First-principles data

hydroxylated anatase TiO2(001), with 4.7 terminal OH per nm², surface Ti atom (bonded to 4 O, and to 2 O of the adsorbate; 1.4 Å below the adsorbate-free surface's top heavy atom) beside the adsorbed product of the step OH* + H2O2 → OOH* + H2O, coverage 0.78 per nm² by HSE06 ΔSCF on r²SCAN+rVV10 geometries (remark: the real surface's full reconstruction is left out; its calibration, in a metal, may not carry over; the product may have lower forms; less sure for a transition metal in a compound) -> Ti 2p3/2 binding energy (referenced to the vacuum level of the adsorbate-free surface, calibrated to one measured line) 463.36 eV